DFT results

compound	case	functional	remark	result
two-atom system of uncharged Ga and Nb in free space	interaction energy as a fraction of the bare internuclear repulsion, lowest state identified	scalar-relativistic r2SCAN	not checked against measurements	screening function at r = 0.7 Å 0.0228; screening function at r = 0.8 Å 0.0154; screening function at r = 0.9 Å 0.0108; screening function at r = 1 Å 0.00768; screening function at r = 1.1 Å 0.00547; screening function at r = 1.2 Å 0.00387
the reaction CH2OH* → CH2* + OH* on Si-terminated PtSi(011) (axes b < a < c)	-	r2SCAN+rVV10//rev-vdW-DF2	not checked against measurements	reaction energy with each species adsorbed separately -1.25 eV
Be interstitial in a-InGaZnO4	charge +2 e, most stable site in each amorphous cell, cell-averaged	r²SCAN	a learned potential made the glass	net atomic charge of Be from Bader analysis 1.76 e; net magnetic moment (spin) 0 Bohr magnetons
gaseous Cu(iPr-amd)	10 Pa in 100 Pa of N2, iPr-amd: N,N'-diisopropylacetamidinate	r2SCAN-D4//PBE0-D3(BJ)	not checked against measurements	equilibrium monomer fraction at 100 °C (log10, fraction of formula units) -24.0; equilibrium monomer fraction at 200 °C (log10, fraction of formula units) -17.2; equilibrium monomer fraction at 300 °C (log10, fraction of formula units) -12.8; equilibrium monomer fraction at 400 °C (log10, fraction of formula units) -9.7